At the r2SCAN level, Nb₂In₇C (R3̄m) shows a heat of formation of -0.16 eV/atom.
At the r2SCAN+D4 level, SbOBr (Pnma) shows a heat of formation of -1.10 eV/atom.
According to a symmetry test for piezoelectricity, cubic Cs₂AgBiBr₆ has an abs(d33) of 0.0 pC/N, a largest squared coupling factor of the longitudinal thickness mode of 0.0 %, a largest d33 over all crystal orientations of 0.0 pC/N, a maximum longitudinal piezoelectric stress coefficient of 0.00 C m⁻², a largest g33 over all crystal orientations of 0 mV m/N and a hydrostatic piezoelectric coefficient dh of 0.0 pC/N.
According to r2SCAN+rVV10, Li₂PbSn₂ (I4/mmm) has a net spin moment of 0.00 μB per atom.